First-principles data

With PBEsol, we obtain for a neutral Al vacancy (site 2 of 2) in MnZnAl4Te8 in P1 (28-atom cell) a net spin moment of the cell of 7 μB and a largest spin moment on one atom of 3.802 μB.